Simulation summary

We ran r2SCAN+rVV10 on Mg adatom on free-standing graphene with a 21.8° tilt grain boundary of pentagon-heptagon pairs (TS for passing through the sheet) and found that its distance from the sheet's mid-plane is 0.08 Å, its Bader charge of Mg is 1.66 e, its Hirshfeld moment of Mg is 0.00 μB, its net spin moment is 0 μB, its shortest Mg-C distance is 1.84 Å and its deformation energy of the sheet is 7.98 eV.